crystal & symmetry & system & functional & remark & result \\
\hline
Ta$_{2}$C (ditantalum carbide) & P$\bar{3}$m1, No. 164 & Sn solute, rich limits set by the pure elements or spontaneous vacancies, ignoring other compounds & optB86b-vdW on r²SCAN geometries & the same calculation in r2SCAN missed its lab check & equilibrium activation energy of diffusion by Ta vacancies, from its most stable site (Ta-rich) 8.40 eV; equilibrium activation energy of diffusion by Ta vacancies, from its most stable site (C-rich) 7.41 eV \\
TaN & P-62m & dissolved Sn, rich limits set by the pure elements or spontaneous vacancies, ignoring other compounds & optB86b-vdW on r²SCAN geometries & the same calculation in r2SCAN missed its lab check; may not be converged with the cell's size; this route is in doubt & equilibrium activation energy of diffusion by Ta vacancies, from its most stable site (Ta-rich) 7.47 eV; equilibrium activation energy of diffusion by Ta vacancies, from its most stable site (N-rich) 4.79 eV \\